Calculated properties

Crystal, Symmetry, Method, Remark, Energy of mixing from Hg4S3Te and Cd4S3Te in the Pmn21 structure [meV/atom]
ordered Cd0.75Hg0.25S0.75Te0.25, Pc, HSE06, doubtful: it includes the strain energy of another functional's geometry, 0.877